DFT results

- a shorted capacitor of wurtzite Al0.67Sc0.33N (0001) between Ti-ended TiN(111) electrodes, 8 cation planes thick, ordered alloy with zigzag chains of the rarer cation, rock-salt TiN strained to fit the film, single domain, with Y in place of all the outermost cations at its top interface, polarized toward the top interface: RPBE on r2SCAN+rVV10 geometries (remark: the same calculation in HSE06 missed its lab check; the electrode is strained by up to 5.6%; an interface reacted) n-type Schottky barrier with polarisation pointing away from the interface 0.66 eV, EC − EF at the interface that the polarisation points towards 0.94 eV, hole injection barrier at the electrode from which the polarization points away 2.36 eV, hole injection barrier at the electrode to which the polarization points 2.08 eV